Crystal	Space group	Method	Remark	Enthalpy of mixing ΔH<sub>mix</sub> with respect to pure Im-3m vanadium and Im-3m tungsten [meV per atom]
cubic WV	Pm-3m	r2SCAN	doubtful: it includes the strain energy of another functional's geometry	-70.52